When ZrTi2SiO8 (space group Cmmm) is calculated with DFT-HSE06, the calculated energy band gap is 3.5 eV.